DFT results

polar o-phase (Pca21) Hf0.5Zr0.5O2 (101) film with 8 layers of metal ions and vacuum on both sides, c-axis polarization, plane-by-plane Hf/Zr alternation, 1 extra F⁻ on the + surface and as many extra H⁺ on the − surface per 37 Å² cell; LDA on r2SCAN+rVV10 geometries (remark: not checked against measurements; the bare film is only metastable); ΔE_rxn per pair of charges added to the faces (clean-slab reference, HF consumed, exothermic if negative) -3.579 eV